| formula | space group | theory | remark | result |
|---|---|---|---|---|
| C26H24Cd2N6O14 | P-1 | r2SCAN+rVV10 | - | effective mass of electrons 43.00 m0 |
| Mg2PdAu4 | I4/mmm | r2SCAN meta-GGA | - | ε_2 at 3 eV excluding the intraband (Drude) term 7.5; ε_2 at 5 eV excluding the intraband (Drude) term 4.5 |
| LaCoHf2N4 | Cmcm | r2SCAN meta-GGA | - | intraband plasma frequency 2.20 eV; rms band velocity at the Fermi level 3.20 ×10⁵ m/s; resistivity–mean free path product (ρλ) 34.7 ×10⁻¹⁶ Ω m²; ħω_p,min 1.92 eV; plasma frequency along the direction where it is highest 2.51 eV; figure of merit ρλ along the optimal transport axis 26.2 ×10⁻¹⁶ Ω m² |
| LaFe6Si6 | P6/mmm | r2SCAN meta-GGA | - | intraband plasma frequency 2.06 eV; rms band velocity at the Fermi level 2.41 ×10⁵ m/s; resistivity–mean free path product (ρλ) 29.9 ×10⁻¹⁶ Ω m²; ħω_p,min 1.69 eV; plasma frequency along the direction where it is highest 2.22 eV; figure of merit ρλ along the optimal transport axis 26.5 ×10⁻¹⁶ Ω m² |
| MgBeSn2As4 | I-4 | r2SCAN+rVV10 | - | electric field gradient V_zz at Mg -0.43 ×10²¹ V/m²; EFG asymmetry parameter η at the Mg site 0.00; magnitude of e²qQ/h at the Mg site 2.08 MHz; highest NQR transition frequency for Mg 0.623 MHz; electric field gradient V_zz at Be 0.005 ×10²¹ V/m²; EFG asymmetry parameter η at the Be site 0.00 |
| Hf3VS8 | C2/m | HSE06 hybrid DFT | - | theoretical energy band gap 0.7 eV |
| Ni8ZnSi2 | C2/m | r2SCAN meta-GGA | - | L* 81; a* value 1; CIE b* 8; C*_ab 8 |
| Bi2NiAlO6 | R3 | r2SCAN meta-GGA | - | mean Ni spin magnetic moment including the spin polarization it induces 2.24 Bohr magnetons |
| K2NdYS4 | P2/m | HSE06 hybrid DFT | 4f levels left out | theoretical E_g (direct) 3.16 eV |
| Cs2TaSeBr5 | I4mm | r2SCAN+rVV10 | - | occupation n_5p per Cs atom 6.0; Cs 5p-band center vs. VBM (occupied states) -6.99 eV; occupation n_5d per Ta atom 3.5; occupation n_4p per Se atom 4.5; Se 4p-band center vs. VBM (occupied states) -1.10 eV; occupation n_4p per Br atom 5.4 |
| BaEuZnTe3 | Cmcm | r2SCAN+rVV10 | - | Eu magnetic moment 6.88 Bohr magnetons |
| HgGaCl4 | P-1 | r2SCAN+rVV10 | - | effective mass of electrons 2.70 m0 |
| K2TcF6 | P-3m1 | r2SCAN meta-GGA | - | first-neighbor distance r(Tc–F) 1.94 Å; first-neighbor distance r(K–F) 2.77 Å |
| BaIr2F12 | P-1 | r2SCAN+rVV10 | - | second-order elastic constant C44 16.4 GPa; second-order elastic constant C55 17.4 GPa; second-order elastic constant C66 20.2 GPa; second-order elastic constant C14 -2.9 GPa; second-order elastic constant C15 2.3 GPa; second-order elastic constant C16 -3.2 GPa |
| MoNi3Pt4 | I4/mmm | r2SCAN meta-GGA | - | first-neighbor distance r(Ni–Pt) 2.63 Å; first-neighbor distance r(Mo–Pt) 2.68 Å |
| YRuSi2 | P21/m | r2SCAN meta-GGA | - | second-order elastic constant C46 -4.9 GPa |
| Ca2MnN3 | Cmce | r2SCAN meta-GGA | - | Curie–Weiss temperature -130 K |
| FePSe | P21/c | r2SCAN meta-GGA | - | occupation n_3d per Fe atom 7.0; Fe 3d-band center vs. VBM (occupied states) -1.38 eV; occupation n_3p per P atom 3.4; P 3p-band center vs. VBM (occupied states) -3.59 eV; occupation n_4p per Se atom 4.3; Se 4p-band center vs. VBM (occupied states) -3.80 eV |
| YCuSi | I41md | r2SCAN meta-GGA | - | resistivity × MFP, worst axis 15.8 ×10⁻¹⁶ Ω m² |
| KAsF6 | R-3 | r2SCAN meta-GGA | - | n-type DOS effective mass 0.91 m0; effective density of states for electrons at room temperature 2.2e+19 cm⁻³; energy separation to the next conduction band 4.69 eV; m_h* 12 m0; density of states effective mass of holes 11 m0; effective density of states in the valence band at room temperature 8.6e+20 cm⁻³ |
| Rb2PtH6 | Fm-3m | r2SCAN meta-GGA | - | occupation n_4p per Rb atom 6.0; Rb 4p-band center vs. VBM (occupied states) -8.87 eV; occupation n_5d per Pt atom 8.8; Pt 5d-band center vs. VBM (occupied states) -1.61 eV; occupation n_1s per H atom 1.3; H 1s-band center vs. VBM (occupied states) -1.25 eV |
| Gd2CF2 | P-3m1 | r2SCAN meta-GGA | - | bulk modulus K 119 GPa |
| Ba3YIn2O6 | P-3m1 | r2SCAN meta-GGA | - | resistivity × MFP, worst axis 316 ×10⁻¹⁶ Ω m² |
| K4N2Br3 | C2/c | r2SCAN+rVV10 | - | occupation n_3p per K atom 6.0; K 3p-band center vs. VBM (occupied states) -15.41 eV; occupation n_2p per N atom 3.4; N 2p-band center vs. VBM (occupied states) -6.93 eV; occupation n_4p per Br atom 5.8; Br 4p-band center vs. VBM (occupied states) -4.31 eV |